Simulation summary

B3LYP-D4/C-PCM with 12 explicit outer waters gives aqueous [Ge(OH)3]⁻ (trigonal pyramidal, singlet) a mean bond length from Ge to hydroxide of 1.911 Å, a mean number of hydrogen bonds donated to the outer waters of 3 and a mean number of hydrogen bonds accepted from the outer waters of 5.